First-principles data

Within r2SCAN, MnLa (space group Pm-3m, no. 221) is found to have a density of 5.85 g/cm³, an energy above competing phases of 74 meV/atom, a cohesive energy of 3.52 eV/atom and a states at Fermi level of 0.81 per eV per atom.